| crystal | space group | functional | remark | excess enthalpy over a mechanical mixture of Cmmm ZrTiO₄ and Cmmm ZrHfO₄ [meV per atom] |
|---|---|---|---|---|
| ordered Zr₀.₅Hf₀.₂₅Ti₀.₂₅O₂ | #71 | B3LYP | doubtful: it includes the strain energy of another functional's geometry | 3.363 |